According to DD-PBE0 on HSE06 geometries, N on O's site next to Zn on Ga's site in β-Ga2O3 in C2/m (charge +3, spin 1/2, on the Ga site with 4 O at a mean 1.84 Å and the O site with 3 Ga at a mean 1.91 Å, about Cs symmetry, nucleus: Ga with 6 O at 1.86 to 2.25 Å, 2.62 Å from the atom with the most spin) has a Voronoi atomic spin population ρ of 0.007 electrons.
At the DD-PBE0 on HSE06 geometries level, Ti on Hf's site next to Y on Hf's site in HfZrO4 in Pc (polar orthorhombic phase, Hf and Zr in alternate (001) planes, charge 0, spin 1/2, about C1 symmetry, nucleus: Ti with 7 O at 1.87 to 2.35 Å, part of the defect, 2.14 Å from the atom with the most spin) (remark: a lower, rearranged state exists) shows a Voronoi atomic spin population ρ of -0.036 electrons.
According to HSE06, a Cu_i-Al_Hf pair in monoclinic HfO2 in P21/c (charge +1, spin 1/2, about C1 symmetry, nucleus: Hf with 7 O at 2.04 to 2.22 Å, 3.88 Å from the atom with the most spin) has a Voronoi atomic spin population ρ of 0.003 electrons and a d-orbital spin population in the atom's PAW sphere of 0.002 electrons.
At the PBEsol on HSE06 geometries level, Ag on C's site in C in Fd-3m (charge -1, spin 1, about C3v symmetry, nucleus: Ag with 12 C at 1.89 to 2.57 Å, part of the defect and with the most spin) shows a Voronoi atomic spin population ρ of 0.395 electrons.
According to PBEsol on HSE06 geometries, Ge on La's site in hexagonal La2O3 in P-3m1 (charge -2, spin 1/2, about C1 symmetry, nucleus: Ge with 2 O at 1.94 to 1.98 Å and 1 La at 3.25 Å, part of the defect and with the most spin) (remark: this charge is never the stable one) has a Voronoi atomic spin population ρ of 0.431 electrons.
According to HSE06, a F_O center in zircon (ZrSiO4) (charge 0, spin 1/2, about Cs symmetry, nucleus: F with 1 Si at 1.65 Å and 1 Zr at 2.28 Å, part of the defect, 2.83 Å from the atom with the most spin) (remark: this charge is never the stable one) has a Voronoi atomic spin population ρ of 0.058 electrons, a l = 0 projected spin population in the atom's PAW sphere of 0.005 electrons and a p-orbital spin population in the atom's PAW sphere of 0.009 electrons.
According to PBEsol on HSE06 geometries, P on Si's site next to Sc on Si's site in 4H-SiC in P63mc (4H polytype, charge +1, spin 1/2, on the quasi-cubic site of Si and the quasi-cubic site of Si, about C1 symmetry, nucleus: Si with 4 C at 1.87 to 1.88 Å, 1.87 Å from the atom with the most spin) has a Voronoi atomic spin population ρ of 0.006 electrons.
According to HSE06, Mg on Ge's site in diamond-cubic Ge in Fd-3m (at the measured lattice, charge -1, spin 1/2, about Cs symmetry, nucleus: Ge with 4 Ge at 2.42 to 2.45 Å, 2.42 Å from the atom with the most spin) (remark: not fully relaxed; probably depends on the cell's size; sensitive to the k-mesh) has a Voronoi atomic spin population ρ of 0.013 electrons, a l = 0 projected spin population in the atom's PAW sphere of -0.001 electrons, a p-orbital spin population in the atom's PAW sphere of 0.005 electrons and a d-orbital spin population in the atom's PAW sphere of 0.003 electrons.
At the r²SCAN on HSE06 geometries level, a Vac_B-Si_B pair in cubic BN (charge -1, spin 1/2, about Cs symmetry, nucleus: Si with 4 N at 1.62 to 1.74 Å, part of the defect, 3.97 Å from the atom with the most spin) shows a Voronoi atomic spin population ρ of 0.004 electrons.
According to DD-PBE0 on HSE06 geometries, interstitial Co in diamond cubic Si in Fd-3m (charge 0, spin 1/2, about D3d symmetry, nucleus: Si with 1 Co at 2.33 Å and 4 Si at 2.33 to 2.43 Å, 2.33 Å from the atom with the most spin, mean of 6 alike) (remark: not HSE06's ground state) has a Voronoi atomic spin population ρ of -0.014 electrons.
According to r²SCAN on HSE06 geometries, a H_i-Cl_O pair in m-ZrO2 (charge -1, spin 1/2, on the O site with 3 Zr at a mean 2.09 Å, about C1 symmetry, nucleus: Zr with 7 O at 2.05 to 2.34 Å and 1 Cl at 3.28 Å, 4.02 Å from the atom with the most spin) has a Voronoi atomic spin population ρ of 0.034 electrons.
According to DD-PBE0 on HSE06 geometries, a H_i-Vac_P pair in zinc-blende InP (charge +1, spin 1/2, about Cs symmetry, nucleus: In with 4 P at 2.56 to 2.57 Å, 4.26 Å from the atom with the most spin) (remark: this charge is never the stable one) has a Voronoi atomic spin population ρ of 0.015 electrons.
At the r²SCAN on HSE06 geometries level, Ni on Si's site in zinc-blende SiGe in F-43m (an ordered alloy, charge -2, spin 1, about C3v symmetry, nucleus: Ge with 1 Ni at 2.33 Å and 3 Si at 2.39 to 2.41 Å, 2.33 Å from the atom with the most spin, mean of 3 alike) shows a Voronoi atomic spin population ρ of 0.109 electrons.
At the DD-PBE0 on HSE06 geometries level, a Ga_As-B_Ga pair in zinc-blende GaAs (charge -1, spin 1/2, about Cs symmetry, nucleus: As with 4 Ga at 2.46 Å, 8.01 Å from the atom with the most spin, mean of 2 alike) shows a Voronoi atomic spin population ρ of 0.022 electrons.
At the r²SCAN on HSE06 geometries level, a H_i-Zr_Al pair in w-AlN (charge -1, spin 1/2, about Cs symmetry, nucleus: Al with 4 N at 1.83 to 1.91 Å, 5.31 Å from the atom with the most spin) shows a Voronoi atomic spin population ρ of 0.006 electrons.
At the PBEsol on HSE06 geometries level, Al on Sn's site next to F on O's site in rutile SnO2 in P42/mnm (charge +1, spin 1/2, about Cs symmetry, nucleus: Sn with 6 O at 2.02 to 2.24 Å, 2.24 Å from the atom with the most spin) shows a Voronoi atomic spin population ρ of -0.005 electrons.
At the HSE06 level, a Pt_Ga center in zinc-blende GaP in F-43m (charge -2, spin 1/2, about Cs symmetry, nucleus: Ga with 4 P at 2.32 to 2.38 Å, 3.72 Å from the atom with the most spin, mean of 3 alike) shows a Voronoi atomic spin population ρ of 0.025 electrons, a l = 0 projected spin population in the atom's PAW sphere of 0.007 electrons, a p-orbital spin population in the atom's PAW sphere of 0.009 electrons and a d-orbital spin population in the atom's PAW sphere of 0.005 electrons.
At the r²SCAN on HSE06 geometries level, a Hf_Y-F_O pair in C-type Y2O3 (charge -1, spin 1/2, on the Y site with 6 O at a mean 2.28 Å, about C1 symmetry, nucleus: Hf with 5 O at 2.05 to 2.43 Å, part of the defect, 3.96 Å from the atom with the most spin) shows a Voronoi atomic spin population ρ of 0.004 electrons.
According to DD-PBE0 on HSE06 geometries, Hf on Si's site next to a vacancy of N in β-Si3N4 in P63/m (charge -2, spin 1/2, on the N site with 3 Si at a mean 1.74 Å, about Cs symmetry, nucleus: Si with 4 N at 1.71 to 1.75 Å, 5.2 Å from the atom with the most spin, mean of 2 alike) has a Voronoi atomic spin population ρ of 0.002 electrons.
At the HSE06 level, an O_N-B_Si pair in Si2N2O in Cmc21 (charge +1, spin 1/2, about C1 symmetry, nucleus: Si with 1 O at 1.61 Å and 3 N at 1.70 to 1.84 Å, 1.84 Å from the atom with the most spin) shows a Voronoi atomic spin population ρ of -0.007 electrons, a l = 0 projected spin population in the atom's PAW sphere of -0.003 electrons and a p-orbital spin population in the atom's PAW sphere of -0.009 electrons.
At the DD-PBE0 on HSE06 geometries level, a Si_Al-Hf_Al pair in sapphire (Al2O3) (charge +1, spin 1/2, about C3 symmetry, nucleus: Si with 3 O at 1.68 Å, part of the defect and with the most spin) (remark: this charge is never the stable one) shows a Voronoi atomic spin population ρ of 0.429 electrons.
At the r²SCAN on HSE06 geometries level, a La_Hf-La_Hf pair in HfSiO4 in I41/amd (charge -1, spin 1/2, about C2h symmetry, nucleus: La with 8 O at 2.27 to 2.50 Å, part of the defect, 2.33 Å from the atom with the most spin, mean of 2 alike) shows a Voronoi atomic spin population ρ of 0.014 electrons.